Simulation summary

compound	space group	system	method	result
TaMoS2Se2	P3m1	-2.25% biaxial strain in the (0001) plane	PBE+D3(BJ)	unit cell dimension a 3.216 angstrom; length of lattice vector c 12.44 angstrom; ρ 7.434 g/cm³; mean nearest-neighbor separation 2.461 angstrom; d_min(Ta–first shell) 2.433 angstrom; maximum distance from Ta to its first-shell neighbors 2.571 angstrom
NiPdFe	#44	[010] axis strained uniaxially by -2%	EAM (force field)	energy relative to the unstrained structure 0.622 meV/atom; uniaxial stress (+ tensile, − compressive) -0.718 GPa